First-principles data

formula, theory, remark, calculated Eg excluding tail states [eV]
"non-crystalline Se-As-Te-Si (34 at.% As, 17.1 at.% Te and 9 at.% Si, balance Se)", HSE06, a learned potential made the glass, 1.947